rock-salt cadmium monoxide, +2% biaxial strain in the (001) plane, other dimensions held by PET-OMat-S (machine-learned potential) → total energy per atom referenced to zero strain 8.609 meV atom⁻¹, avg. in-plane stress (+ = tension) 4.787 GPa
Cs₂NaYbCl₆ [Fm3̄m, cubic], -2.4% biaxial strain in the (001) plane by PET-OMat-S (machine-learned potential) → total energy per atom referenced to zero strain 4.922 meV atom⁻¹, avg. in-plane stress (+ = tension) -1.100 GPa
Ba₂Pt₃CuSn₄ [P4̄m2, tetragonal], +4.5% uniaxial strain along [001] by r2SCAN (remark: doubtful) → total energy per atom referenced to zero strain 11.44 meV atom⁻¹
Mo₃Ru₃Ga₂ [R3m, rhombohedral], +3% biaxial strain in the (0001) plane, other dimensions held by PET-MAD-S 1.6 (machine-learned potential) → total energy per atom referenced to zero strain 43.07 meV atom⁻¹, avg. in-plane stress (+ = tension) 15.22 GPa
kawazulite (Bi₂Te₂Se), +3% uniaxial strain along [11-20] by r2SCAN+D3(BJ) → total energy per atom referenced to zero strain 5.075 meV atom⁻¹, uniaxial stress (tension positive) 1.632 GPa
Zr₄N₃ [R3m, rhombohedral], +1.6% biaxial strain in the (0001) plane by r2SCAN → total energy per atom referenced to zero strain 8.171 meV atom⁻¹, avg. in-plane stress (+ = tension) 5.887 GPa
SrCaMg2Zn2Ge4 [C222], -1% uniaxial strain along [001] by r2SCAN → total energy per atom referenced to zero strain 0.582 meV atom⁻¹, uniaxial stress (tension positive) -0.765 GPa
ordered Ba₀.₅Sr₀.₅ZrO₃ [Imm2, orthorhombic], -2% uniaxial strain along [100] by PBEsol → total energy per atom referenced to zero strain 4.225 meV atom⁻¹, uniaxial stress (tension positive) -4.580 GPa
ordered Hg₀.₂₅Cd₀.₇₅S₀.₈₇₅Se₀.₁₂₅ [P3m1, trigonal], +2% biaxial strain in the (11-20) plane, other dimensions held by r2SCAN → total energy per atom referenced to zero strain 7.403 meV atom⁻¹, avg. in-plane stress (+ = tension) 2.407 GPa
YSc₄GaN₆ [P2/m, monoclinic], +1.5% uniaxial strain along [100] by PBEsol → total energy per atom referenced to zero strain 2.501 meV atom⁻¹, uniaxial stress (tension positive) 4.728 GPa
KNbS₃ [Amm2, orthorhombic], -3.6% uniaxial strain along [001], other dimensions held by r2SCAN (remark: doubtful: it relaxed to a cell whose proportions differ from the given one's by over 8%) → total energy per atom referenced to zero strain 4.212 meV atom⁻¹, uniaxial stress (tension positive) -1.413 GPa
Pd₄Ag₅ [C2/m, monoclinic], +1.5% biaxial strain in the (001) plane by EAM (force field) → total energy per atom referenced to zero strain 2.935 meV atom⁻¹, avg. in-plane stress (+ = tension) 1.906 GPa
Sn2PtSe6 [C2/m], +1% biaxial strain in the (001) plane by r2SCAN+rVV10 → total energy per atom referenced to zero strain 1.039 meV atom⁻¹, avg. in-plane stress (+ = tension) 0.695 GPa
SrAuO2 [C2/m], -1.5% uniaxial strain along [010] by WC → total energy per atom referenced to zero strain 1.643 meV atom⁻¹, uniaxial stress (tension positive) -2.303 GPa
Cd₂TaN₃ [C2/m, monoclinic], +1.6% uniaxial strain along [100] by PET-OMAD-S (machine-learned potential) → total energy per atom referenced to zero strain 2.041 meV atom⁻¹, uniaxial stress (tension positive) 3.274 GPa
GeAs₂Te₄ [R3̄m, rhombohedral], +1% biaxial strain in the (0001) plane by rev-vdW-DF2 → total energy per atom referenced to zero strain 1.394 meV atom⁻¹, avg. in-plane stress (+ = tension) 0.800 GPa